Calculated properties

With r2SCAN meta-GGA, we obtain for Mo3Ru (Immm) a volume of 15 A^3/atom.

Calculations on In4As3Sb (R3m) with DFT (PBEsol) yield a volume of 30 A^3/atom.

With AM05, we obtain for Ti2Ag (I4/mmm) (-1.5% axial strain in the [001] direction) a volume of 17 A^3/atom.

With DFT (PBEsol), we obtain for InBiO4 (P2/c) ((001) biaxial strain, ε = -1.5%) a volume of 13 A^3/atom.